Computed values

| Formula | Symmetry | Case | experiment | Method | Result |
|---|---|---|---|---|---|
| ErCo2Si2 | I4/mmm | (100) surface, 3.8 Å film | - | DFT-PBEsol | γ_surf 2.25 J/m2 |
| La2Ir5B4 | Fmmm | - | - | HSEsol | density of states within about 0.4 eV of the Fermi energy 0.210 states/eV per atom |
| Ga | Cmcm | (010) surface, 4.0 Å film | bulk Ga (phase not stated): band gap 0 eV (a metal, no gap) | r2SCAN+D3(BJ) | computed bandgap energy 0.00 eV |
| SnRhZrLi(110) slab | F-43m, no. 216 | 4.5-Å-thick slab | - | optB88-vdW | ionization potential 3.22 eV |